[derived from the study of a defect (r2SCAN, against HSE06's band edges), and from the study of self-trapping (r2SCAN, with the carrier's self-interaction removed)] TaAl3Ba3Si2O14 in #150, H_i: energy change on substituting a proton for a hole = -1.10 eV
[derived from the study of a defect (r2SCAN, against HSE06's band edges), and from the study of self-trapping (r2SCAN, with the carrier's self-interaction removed)] SrSc2O4 in Cmcm: energy change on substituting a proton for a hole = -1.63 eV